Simulation summary

We ran HSE06 on r²SCAN geometries on an O atom (bonded to 2 In and 1 Zn; 2.41 Å from the defect) at an O vacancy holding two H (charge +2; as one H on metal and a hydroxyl; the missing O was bonded to 2 In and 1 Ga; nearest metals Ga at 1.7 Å, In at 2.0 Å, In at 2.3 Å, In at 3.6 Å and Zn at 4.6 Å) in low-density amorphous structure of InGaZnO$_{4}$ at 4.75 grams per cubic centimetre (remark: such values missed their lab check; a learned potential made the glass) and found that its ¹⁷O quadrupole coupling constant (C_Q) is 7.11 MHz.